{"compound": "CeMg2Si2-type Pd2BaAs2", "method": "r2SCAN", "bulk modulus [GPa]": 63}
{"compound": "rhombohedral Sc2GeTe", "space_group": "R-3m", "method": "r2SCAN", "bulk modulus [GPa]": 72}
{"compound": "PbZnVO4(OH)", "space_group": "Pnma", "method": "r²SCAN+U", "bulk modulus [GPa]": 87}
{"compound": "rhombohedral GaScZnO4", "space_group": "R3m", "method": "r2SCAN", "bulk modulus [GPa]": 185}
{"compound": "tetragonal Al5Ta4", "space_group": "I4/mmm", "method": "r2SCAN", "bulk modulus [GPa]": 159}
{"compound": "TaSb3O8", "space_group": "Pc", "method": "r2SCAN", "bulk modulus [GPa]": 91}
{"compound": "tetragonal Pd3ScLi4", "space_group": "P4mm", "method": "r2SCAN", "bulk modulus [GPa]": 46}
{"compound": "orthorhombic Au5Ag3", "space_group": "Cmmm", "method": "r2SCAN", "bulk modulus [GPa]": 134}
{"compound": "orthorhombic AlPtY", "space_group": "Pnma", "method": "r2SCAN", "bulk modulus [GPa]": 121}
{"compound": "monoclinic TaNdCa2O6", "space_group": "Pc", "method": "r2SCAN", "bulk modulus [GPa]": 143}
{"compound": "orthorhombic HgCa3O4", "space_group": "Pmmn", "method": "r²SCAN+rVV10", "bulk modulus [GPa]": 97}
{"compound": "Li5CuAl2", "space_group": "Pbam", "method": "r2SCAN", "bulk modulus [GPa]": 35}
{"compound": "C14 Mg2Y", "space_group": "P63/mmc", "method": "r2SCAN", "bulk modulus [GPa]": 45}
{"compound": "rhombohedral RuBa3NaO6", "space_group": "R-3c", "method": "r2SCAN", "bulk modulus [GPa]": 94}
{"compound": "PdSnF6", "space_group": "R-3", "method": "r2SCAN", "bulk modulus [GPa]": 26}
{"compound": "rhombohedral MgTm2C", "space_group": "R-3m", "method": "r2SCAN", "bulk modulus [GPa]": 59}
{"compound": "PtCoO2 delafossite", "method": "r2SCAN", "bulk modulus [GPa]": 264}
{"compound": "monoclinic AuAsS", "space_group": "P21", "method": "r²SCAN+rVV10", "bulk modulus [GPa]": 32}
{"compound": "tetragonal ScBiO4", "space_group": "I41md", "method": "r2SCAN", "bulk modulus [GPa]": 162}
{"compound": "orthorhombic Bi2Ag4O5", "space_group": "Pnna", "method": "r2SCAN", "bulk modulus [GPa]": 42}
{"compound": "KSbO3-type Ir3La3O11", "method": "r2SCAN", "bulk modulus [GPa]": 161}
{"compound": "Cu2GeSeS2", "space_group": "Imm2", "method": "r2SCAN", "bulk modulus [GPa]": 76}
{"compound": "A15 OsNb3", "method": "r2SCAN", "bulk modulus [GPa]": 237}
{"compound": "tetragonal AgCu5", "space_group": "P4/mmm", "method": "r2SCAN", "bulk modulus [GPa]": 149}
{"compound": "Sr6CdHf(BO3)6", "space_group": "R-3", "method": "r2SCAN", "bulk modulus [GPa]": 79}
{"compound": "BaSrPtZn", "space_group": "Amm2", "method": "r2SCAN", "bulk modulus [GPa]": 32}
{"compound": "orthorhombic SnCa3F2", "space_group": "Pnma", "method": "r2SCAN", "bulk modulus [GPa]": 46}
{"compound": "Ca2BiF", "space_group": "P4/nmm", "method": "r²SCAN+rVV10", "bulk modulus [GPa]": 50}
{"compound": "orthorhombic TaCu3Se2S2", "space_group": "Cmm2", "method": "r2SCAN", "bulk modulus [GPa]": 41}
{"compound": "triclinic V13BaO18", "space_group": "P-1", "method": "r²SCAN+U", "bulk modulus [GPa]": 156}
{"compound": "orthorhombic PtSc4Ge3", "space_group": "Pmm2", "method": "r2SCAN", "bulk modulus [GPa]": 104}
{"compound": "tetragonal Ti2GeO6", "space_group": "P42/mnm", "method": "r²SCAN+U+rVV10", "bulk modulus [GPa]": 245}